formula, functional, remark, result
orthorhombic Sr2Nb2O7(010)/cubic K2PdCl6(110) junction, r²SCAN+rVV10, -, work of separation W_sep 0.22 J/m2; minimum atom–atom distance between film and substrate 2.77 angstrom; interfacial dipole energy 0.61 eV
SrO(001) covered by In(101), r²SCAN+rVV10, this method failed a lab check: a work of adhesion's change between two substrates, work of separation W_sep 0.72 J/m2; work of adhesion (limited to the metal's work of cohesion) 0.72 J/m2; contact angle θ 67 degrees
IrGa contact on Ge(110), DFT-r2SCAN, -, interfacial energy 0.71 J/m2
crystalline AgTi on amorphous HfO2 with 2 O/nm² between them, DFT-r2SCAN, a learned potential made the glass, vacuum work function of the electrode cleaved from the insulator 4.109 eV; work of separation with slabs frozen at the interface geometry 3.540 J/m2